DFT results

MgZnO2 (I-42d), under biaxial strain of +0.5% in the (100) plane
functional: PBEsol
softest optical mode frequency at q = 0 (negative if unstable): 148.0 1/cm
average ε_∞: 3.769
n_avg (long-wavelength limit, mean over directions): 1.941

WC-type MoP
functional: PBE
softest optical mode frequency at q = 0 (negative if unstable): 396.0 1/cm